First-principles data

r2SCAN gives the zirconium nickel antimonide ZrNiSb (F-43m) a shear modulus μ of 61 GPa and a tensile modulus of 158 GPa.

r2SCAN+rVV10 gives the (001) facet of barium tin oxide Ba₆SnO₂ (C2/m) a WF of 2.7 eV.

r2SCAN+rVV10 predicts that the barium platinum gold antimonide BaPtAuSb₂ (P2₁/m) has an average formation energy E_f for a vacancy set of 1.16 eV.

r2SCAN+rVV10 predicts that Li₂Mg₂GeTe (R-3m) has a shear modulus μ of 33 GPa and a tensile modulus of 79 GPa.

r2SCAN predicts that the manganese platinum boride MnPtB (Cmcm) has a B0 of 179 GPa.

HSE06 gives the aluminum tungsten oxide Al₁₅WO₂₄ (R32) a calculated band gap of 3.6 eV.

HSE06 gives Ge₃As₄ (P-43m) a formation energy of 0.0 eV atom⁻¹.

r2SCAN predicts that the Ni-Pd-Pt compound NiPdPt₂ (P4/mmm) has a formation energy of -0.1 eV atom⁻¹.